Computed values

1. CaRhN (space group No. 131), substitutional Ga on the Rh site (Ga_Rh), 1 in 8: DFT-r2SCAN a 3.746 Å, length of lattice vector c 6.836 Å, ⟨d⟩ from the doped site to its 2 NNs 1.844 Å, ΔV/V (per-atom volumes) -1.225 %
2. BaAgBiSe3 (space group No. 11), substitutional Sb on the Bi site (Sb_Bi), 1 in 4: DFT-r2SCAN a 8.789 Å, cell length b 4.314 Å, length of lattice vector c 9.524 Å, ⟨d⟩ from the doped site to its 6 NNs 2.920 Å, ΔV/V (per-atom volumes) -0.750 %
3. HgGa2Se2, slab cut parallel to the (010) plane, about 9 Å thick ({11-20} on the underlying hexagonal axes): DFT-PBEsol a 6.467 Å, cell length b 11.11 Å, average distance from each atom to its closest neighbor 2.538 Å, thickness between the outermost atoms 7.844 Å
4. Mg2TaAlB8 (space group No. 191): DFT-r2SCAN a 3.034 Å, length of lattice vector c 13.72 Å
5. CSiO4 (space group P21), Al substituting for C, 1 in 4: DFT-r2SCAN a 4.612 Å, cell length b 4.645 Å, length of lattice vector c 6.322 Å, ⟨d⟩ from the doped site to its 4 NNs 1.740 Å, ΔV/V (per-atom volumes) 14.66 %
6. rutile GeO2 (space group P42/mnm), Pd substituting for Ge, 1 in 16: DFT-r2SCAN a 4.418 Å, length of lattice vector c 2.886 Å, ⟨d⟩ from the doped site to its 6 NNs 1.963 Å, ΔV/V (per-atom volumes) 0.896 %
7. rubidium calcium fluoride (RbCaF3) (space group No. 127): DFT-r2SCAN a 6.259 Å, length of lattice vector c 4.471 Å
8. Al2CS (space group No. 115), substitutional As on the C site (As_C), 1 in 8: DFT-r2SCAN a 3.500 Å, length of lattice vector c 5.165 Å, ⟨d⟩ from the doped site to its 4 NNs 2.377 Å, ΔV/V (per-atom volumes) 4.299 %
9. BaSc2Te4 (space group Cmcm): DFT-r2SCAN a 4.357 Å, cell length b 14.11 Å, length of lattice vector c 14.79 Å
10. ordered CsMg0.5Cd0.5P (space group No. 115), substitutional In on the Cd site (In_Cd), 1 in 8: DFT-r2SCAN a 4.540 Å, length of lattice vector c 8.632 Å, ⟨d⟩ from the doped site to its 4 NNs 2.639 Å, ΔV/V (per-atom volumes) 0.220 %
11. Cd3Zn3S2Se4 (space group Cm): DFT-r2SCAN a 15.22 Å, cell length b 4.097 Å, length of lattice vector c 9.800 Å
12. ordered BaSe0.8Te0.2 (space group No. 71): DFT-HSE06 a 4.737 Å, cell length b 6.731 Å, length of lattice vector c 23.74 Å, calculated density 4.958 g/cm^3, average distance from each atom to its closest neighbor 3.316 Å, mean separation ⟨d⟩ between selenium and its 6 closest neighbors 3.340 Å